{"compound": "BiSbTeSe2", "system": "isolated sheet", "method": "r²SCAN", "remark": "doubtful: it includes the strain energy of another functional's geometry", "energy of mixing from BiSbTe3 and BiSbSe3 as such sheets [meV/atom]": 16.61}